a free-standing (011) film of 8 cation layers cut from monoclinic (P21/c) ZrO2, at -1.5% biaxial strain, bare; LDA on r²SCAN+rVV10 geometries (remark: not checked against measurements); specific surface energy (mean of both faces, relative to the equally strained crystal) 1.76 J m⁻²; formation energy from unstrained monoclinic (P21/c) bulk 503.4 meV per cation; energy of the bulk counterpart under the same strain above the strain-free bulk P21/c phase -3.1 meV per cation; vacuum-level difference ΔE<sub>vac</sub> between the two sides (absolute value) 0.00 eV
gas-phase dissociative ionization e⁻ + MoCl3(OtBu) → MoCl2(OtBu)⁺ + Cl + 2 e⁻; PBE0-D3(BJ)//ωB97X-D3(BJ) (remark: not checked against measurements); thermochemical threshold E<sub>th</sub>(0 K) 11.06 eV
a free-standing (110) film of 4 cation layers cut from rutile (P42/mnm) GeO2, 2×1 cell, with 2 × (O replaced by NH) on each face per 36 Å² cell; r²SCAN+rVV10 (remark: not checked against measurements); surface stress along the 5.75 Å cell edge (tensile positive) 1.95 N/m; surface stress perpendicular to the 5.75 Å cell edge (tensile positive) -0.83 N/m; shear surface stress along the 5.75 Å cell edge (absolute value) 0.07 N/m
SrNiGe<sub>2</sub> (Cmcm), structure optimized with r2SCAN, axes chosen so that b > a > c; LAK; areal ballistic conductance for transport normal to the (001) plane 0.661 ×10¹⁵ S/m²; areal ballistic conductance for transport normal to the (100) plane 0.540 ×10¹⁵ S/m²; areal ballistic conductance for transport normal to the (010) plane 0.376 ×10¹⁵ S/m²; areal ballistic conductance for transport normal to the (110) plane 0.536 ×10¹⁵ S/m²; areal ballistic conductance for transport normal to the (101) plane 0.595 ×10¹⁵ S/m²; areal ballistic conductance for transport normal to the (011) plane 0.650 ×10¹⁵ S/m²